crystal, case, theory, remark, log10 of the uptake selectivity for W(110) over Si3N4 (ratio of rates) at 150 °C, log10 of the uptake selectivity for W(110) over Si3N4 (ratio of rates) at 250 °C, log10 of the uptake selectivity for W(110) over Si3N4 (ratio of rates) at 350 °C
bare W(110) versus amorphous Si3N4 with 4.3 NH2 and 4.3 NH per nm², "initial uptake of dicarbonyl(methylcyclopentadienyl)(nitrosyl)molybdenum after the inhibitor bis(dimethylamino)dimethylsilane (100 Pa; a full layer wherever it stays), precursor gas at 10 Pa", transition-state theory on optB88-vdW//r2SCAN+rVV10 (no better than guessing on published processes), "r2SCAN+rVV10 missed its lab check on sticking probabilities; first steps on ideal surfaces, not a film's selectivity; one patch of a glass that a learned potential made; the slab has a lower form; this approach missed its lab check on selectivity; uptake on W(110) is rough", 8.0, 5.8, 4.3